When Cu1 In1 Zr6 (space group Pm$\bar{3}$) is calculated with hybrid DFT (HSE06), the ΔE$_{f}$ is -0.09 eV/atom.

We ran DFT (r2SCAN) on Cd4 Mg1 S3 Te2 (space group I$\bar{4}$m2) and found that its ΔE$_{f}$ is -0.79 eV/atom.

When Hf3 N4 (space group C2/m) is calculated with RPA@r2SCAN, the ΔE$_{f}$ is -1.72 eV/atom.

When PbSn4Se5 (space group R-3m) is calculated with BLYP, the ΔE$_{f}$ is -0.45 eV/atom.

We ran SevenNet-0 (machine-learned potential) on Ba1 Mg3 S4 (space group P6$_{3}$/mmc) and found that its ΔE$_{f}$ is -1.47 eV/atom.

We ran DFT (r2SCAN) on Al3 In1 Y6 Zn2 (space group I4mm) and found that its ΔE$_{f}$ is -0.48 eV/atom.

We ran DFT (r2SCAN) on Ag1 Ga1 S1 Se1 (space group C2/m) (remark: doubtful: it includes the strain energy of another functional's geometry) and found that its ΔE$_{f}$ is -0.24 eV/atom.

We ran DFT (PBEsol) on Al3 Hf2 Mn1 Ti1 (space group P6mm) and found that its ΔE$_{f}$ is -0.28 eV/atom.

When Cd2 S3 Zn1 (space group P6$_{3}$mc) is calculated with WC (remark: doubtful: it includes the strain energy of another functional's geometry), the ΔE$_{f}$ is -0.67 eV/atom.

When LuSc2S3 (space group P-3m1) is calculated with DFT (LDA), the ΔE$_{f}$ is -2.13 eV/atom.

When AsTeS2 (space group P1) is calculated with PET-OMat-S+D3(BJ) (machine-learned potential), the ΔE$_{f}$ is -0.08 eV/atom.

When Si4 Ta1 Zr5 (space group P4/m) is calculated with r2SCAN+SOC, the ΔE$_{f}$ is -0.90 eV/atom.